{"formula": "tetragonal Ba2Cu2CmNbO8", "sg": "P4/mmm, #123", "xc": "r2SCAN shifted to the HSE06 gap", "refractive index at 589 nm (across c)": 2.99, "refractive index at 589 nm (along c)": 2.30}
{"formula": "monoclinic NbBaCsS4", "sg": "P2_1/m, #11", "xc": "r2SCAN+rVV10 shifted to the HSE06 gap", "refractive index at 589 nm (nearly perpendicular to the ab plane)": 2.25, "refractive index at 589 nm (along b)": 2.31, "refractive index at 589 nm (at 8° from a)": 2.34}
{"formula": "triclinic VBaO3", "sg": "P1, #1", "xc": "r2SCAN+U shifted to the HSE06 gap", "refractive index at 589 nm (at 10° from a)": 2.25, "refractive index at 589 nm (at 40° from c)": 2.59, "refractive index at 589 nm (at 43° from b)": 2.91}
{"formula": "Ba3CdTi2O8", "sg": "P-3m1", "xc": "r2SCAN shifted to the HSE06 gap", "refractive index at 589 nm (across c)": 1.94, "refractive index at 589 nm (along c)": 2.05}
{"formula": "tetragonal Ta2La3N5Se2", "sg": "I4/mmm, #139", "xc": "r2SCAN shifted to the HSE06 gap", "refractive index at 589 nm (across c)": 3.47, "refractive index at 589 nm (along c)": 3.32}
{"formula": "monoclinic Pb2SrRb2S4", "sg": "C2/m, #12", "xc": "r2SCAN+rVV10 shifted to the HSE06 gap", "refractive index at 589 nm (at 14° from a)": 2.46, "refractive index at 589 nm (at 42° from c)": 2.69, "refractive index at 589 nm (along b)": 2.77}
{"formula": "rhombohedral Pb3AsO4Br3", "sg": "R3m, #160", "xc": "r2SCAN+rVV10 shifted to the HSE06 gap", "refractive index at 589 nm (across c)": 2.12, "refractive index at 589 nm (along c)": 2.00}
{"formula": "hexagonal Cr2AuHS4", "sg": "P-6m2, #187", "xc": "r2SCAN shifted to the HSE06 gap", "refractive index at 589 nm (across c)": 2.96, "refractive index at 589 nm (along c)": 3.27}
{"formula": "orthorhombic Np3Se5", "sg": "Pnma, #62", "xc": "r2SCAN shifted to the HSE06 gap", "refractive index at 589 nm (along a)": 3.04, "refractive index at 589 nm (along b)": 3.23, "refractive index at 589 nm (along c)": 3.24}
{"formula": "monoclinic CrRbP2O7", "sg": "P2_1/c, #14", "xc": "r2SCAN+U shifted to the HSE06 gap", "refractive index at 589 nm (at 35° from c)": 1.66, "refractive index at 589 nm (at 51° from a)": 1.67, "refractive index at 589 nm (along b)": 1.68}
{"formula": "La6TcBr10", "sg": "P-1", "xc": "r2SCAN+rVV10 shifted to the HSE06 gap", "refractive index at 589 nm (at 42° from a)": 2.38, "refractive index at 589 nm (at 30° from b)": 2.37, "refractive index at 589 nm (at 19° from c)": 2.73}
{"formula": "monoclinic CdKBr2Cl", "sg": "P2_1/m, #11", "xc": "r2SCAN+rVV10 shifted to the HSE06 gap", "refractive index at 589 nm (at 21° from a)": 1.83, "refractive index at 589 nm (at 30° from c)": 1.84, "refractive index at 589 nm (along b)": 1.87}